DFT results

Calculations on MgCdHgMnO4 in #8 with PBEsol+DMFT (remark: not the ground state) yield a largest local d moment surviving at long times in the paramagnet of 4.765 μ_B and a maximum equal-time d-shell moment of 4.789 μ_B.

Calculations on Mo2Pt2Se7Te in P3m1 with PBEsol+DMFT yield a largest local d moment surviving at long times in the paramagnet of 0.422 μ_B and a maximum equal-time d-shell moment of 1.925 μ_B.

Calculations on Ti4CO in #10 with PBEsol+DMFT yield a largest local d moment surviving at long times in the paramagnet of 0.144 μ_B, a maximum equal-time d-shell moment of 1.575 μ_B and a quasiparticle mass enhancement factor m*/mb of 1.184.

Calculations on VRuIrPt in #47 with PBEsol+DMFT yield a largest local d moment surviving at long times in the paramagnet of 0.139 μ_B, a maximum equal-time d-shell moment of 1.831 μ_B and a quasiparticle mass enhancement factor m*/mb of 1.152.

Calculations on Nb4AlSiN2 in #187 with PBEsol+DMFT yield a largest local d moment surviving at long times in the paramagnet of 0.094 μ_B, a maximum equal-time d-shell moment of 1.693 μ_B and a quasiparticle mass enhancement factor m*/mb of 1.092.

With PBEsol+DMFT, we obtain for VWS2Te2 in #156 a largest local d moment surviving at long times in the paramagnet of 0.656 μ_B, a maximum equal-time d-shell moment of 1.929 μ_B and a quasiparticle mass enhancement factor m*/mb of 1.594.

With PBEsol+DMFT, we obtain for Ti2WIn in #123 a largest local d moment surviving at long times in the paramagnet of 0.092 μ_B, a maximum equal-time d-shell moment of 1.613 μ_B and a quasiparticle mass enhancement factor m*/mb of 1.112.

With PBEsol+DMFT, we obtain for FeCo2Pb in #225 a largest local d moment surviving at long times in the paramagnet of 2.680 μ_B and a maximum equal-time d-shell moment of 2.832 μ_B.

With PBEsol+DMFT, we obtain for Co2HfSi2 in #139 (under biaxial strain of -2% in the (110) plane) a largest local d moment surviving at long times in the paramagnet of 0.146 μ_B, a maximum equal-time d-shell moment of 1.338 μ_B and a quasiparticle mass enhancement factor m*/mb of 1.248.

Calculations on TaNi6Al in #123 with PBEsol+DMFT yield a largest local d moment surviving at long times in the paramagnet of 0.034 μ_B, a maximum equal-time d-shell moment of 1.030 μ_B and a quasiparticle mass enhancement factor m*/mb of 1.233.

Calculations on Fe6BGe2 in P-62m with PBEsol+DMFT yield a largest local d moment surviving at long times in the paramagnet of 1.730 μ_B and a maximum equal-time d-shell moment of 2.256 μ_B.

With PBEsol+DMFT, we obtain for Ti3Ni2Zn3 in #189 a largest local d moment surviving at long times in the paramagnet of 0.231 μ_B, a maximum equal-time d-shell moment of 1.698 μ_B and a quasiparticle mass enhancement factor m*/mb of 1.217.

Calculations on Ta2NbB6 in #191 with PBEsol+DMFT yield a largest local d moment surviving at long times in the paramagnet of 0.055 μ_B, a maximum equal-time d-shell moment of 1.677 μ_B and a quasiparticle mass enhancement factor m*/mb of 1.025.

With PBEsol+DMFT, we obtain for La3CuO6 in #10 a largest local d moment surviving at long times in the paramagnet of 0.000 μ_B and a maximum equal-time d-shell moment of 0.812 μ_B.

With PBEsol+DMFT, we obtain for VRhSn in #216 a largest local d moment surviving at long times in the paramagnet of 0.116 μ_B and a maximum equal-time d-shell moment of 1.991 μ_B.

With PBEsol+DMFT, we obtain for Fe10SiGe in #12 a largest local d moment surviving at long times in the paramagnet of 2.250 μ_B and a maximum equal-time d-shell moment of 2.558 μ_B.

With PBEsol+DMFT, we obtain for MgRuGa in #107 a largest local d moment surviving at long times in the paramagnet of 0.071 μ_B, a maximum equal-time d-shell moment of 1.372 μ_B and a quasiparticle mass enhancement factor m*/mb of 1.111.

Calculations on Hf2Ti2O in P4/mmm with PBEsol+DMFT yield a largest local d moment surviving at long times in the paramagnet of 0.139 μ_B, a maximum equal-time d-shell moment of 1.600 μ_B and a quasiparticle mass enhancement factor m*/mb of 1.130.

With PBEsol+DMFT, we obtain for WAg2Ni in #47 a largest local d moment surviving at long times in the paramagnet of 0.188 μ_B, a maximum equal-time d-shell moment of 1.030 μ_B and a quasiparticle mass enhancement factor m*/mb of 1.327.

Calculations on RuAuZnSn in #216 with PBEsol+DMFT yield a largest local d moment surviving at long times in the paramagnet of 0.295 μ_B, a maximum equal-time d-shell moment of 1.427 μ_B and a quasiparticle mass enhancement factor m*/mb of 1.295.

With PBEsol+DMFT, we obtain for Y2Ni2In in #71 a largest local d moment surviving at long times in the paramagnet of 0.071 μ_B, a maximum equal-time d-shell moment of 1.006 μ_B and a quasiparticle mass enhancement factor m*/mb of 1.207.

Calculations on RbRhS2 in #160 with PBEsol+DMFT yield a largest local d moment surviving at long times in the paramagnet of 0.000 μ_B and a maximum equal-time d-shell moment of 1.161 μ_B.

With PBEsol+DMFT, we obtain for cuprous chromite (CuCrO2) in #63 (ε_[100] = -3%, uniaxial) a largest local d moment surviving at long times in the paramagnet of 2.872 μ_B and a maximum equal-time d-shell moment of 3.028 μ_B.

Calculations on TaFePtPd in #119 (under biaxial strain of -2% in the (001) plane) with PBEsol+DMFT yield a largest local d moment surviving at long times in the paramagnet of 1.935 μ_B, a maximum equal-time d-shell moment of 2.360 μ_B and a quasiparticle mass enhancement factor m*/mb of 3.696.

With PBEsol+DMFT, we obtain for TiPt3 in #139 a largest local d moment surviving at long times in the paramagnet of 0.009 μ_B, a maximum equal-time d-shell moment of 1.550 μ_B and a quasiparticle mass enhancement factor m*/mb of 1.034.

Calculations on Sr2NbO4 in I4/mmm (on the lattice of Ba2NbO4) with PBEsol+DMFT yield a largest local d moment surviving at long times in the paramagnet of 0.433 μ_B, a maximum equal-time d-shell moment of 1.503 μ_B and a quasiparticle mass enhancement factor m*/mb of 1.467.

With PBEsol+DMFT, we obtain for AgMn2InTe4 in #121 (under biaxial strain of +0.75% in the (001) plane) a largest local d moment surviving at long times in the paramagnet of 4.818 μ_B and a maximum equal-time d-shell moment of 4.838 μ_B.

With PBEsol+DMFT, we obtain for Ti3Cr2Si2C7 in #160 a largest local d moment surviving at long times in the paramagnet of 1.403 μ_B, a maximum equal-time d-shell moment of 2.260 μ_B and a quasiparticle mass enhancement factor m*/mb of 2.661.

With PBEsol+DMFT, we obtain for Pd2Cu in P63/mmc a largest local d moment surviving at long times in the paramagnet of 0.076 μ_B, a maximum equal-time d-shell moment of 0.655 μ_B and a quasiparticle mass enhancement factor m*/mb of 1.124.

With PBEsol+DMFT, we obtain for Hf4Ru in #87 a largest local d moment surviving at long times in the paramagnet of 0.082 μ_B, a maximum equal-time d-shell moment of 1.468 μ_B and a quasiparticle mass enhancement factor m*/mb of 1.019.

Calculations on ZrTiSi in #46 with PBEsol+DMFT yield a largest local d moment surviving at long times in the paramagnet of 0.114 μ_B, a maximum equal-time d-shell moment of 1.633 μ_B and a quasiparticle mass enhancement factor m*/mb of 1.102.

With PBEsol+DMFT, we obtain for infinite-layer SrCuO2 in #123 (ε_[100] = +1.5%, uniaxial) a largest local d moment surviving at long times in the paramagnet of 0.147 μ_B, a maximum equal-time d-shell moment of 0.742 μ_B and a quasiparticle mass enhancement factor m*/mb of 1.530.